Calculated properties

compound; system; functional; remark; result
Sb solute atom at the [001] symmetric tilt Σ5 (310) grain boundary in face-centred cubic Cu; A = 0.81 nm² per solute; RPBE; the same calculation in r2SCAN missed its lab check; E_seg at the most favorable segregation site, relative to a substitutional site in bulk Cu (negative if bound) -0.83 eV
zinc at the coincidence-lattice interface of copper (111) with the titanium-terminated (111) face of TiN; substitution at the most open Cu site, coverage one solute per 0.66 nm², 4 and 3 surface cells matched, relative rotation 30°, TiN strained -2.4% and -2.4%; DFT-r2SCAN; "not checked against measurements; an idealized interface, with no sites tried inside the TiN"; solute segregation energy, referenced to a substitutional site in bulk Cu (negative values favour segregation) 0.02 eV
In segregant at the Ta-terminated Cu(111)/WC-type TaN(0001) coincidence interface; one solute per 0.66 nm² of interface, lattice-matched at 4:3 surface cells with a 30° twist, mismatch strain of -0.6% and -0.6% taken up by TaN; RPBE; "not checked against measurements; an idealized interface, with no sites tried inside the TaN"; E_seg at the most favorable segregation site, relative to a substitutional site in bulk Cu (negative if bound) -0.17 eV